Calculated properties

At the MACE-MPA-0 (machine-learned potential) level, the Ir-Rh-Al compound IrRh2Al3 in P-3m1, #164 shows a formation energy from the elements of -1.06 eV atom⁻¹.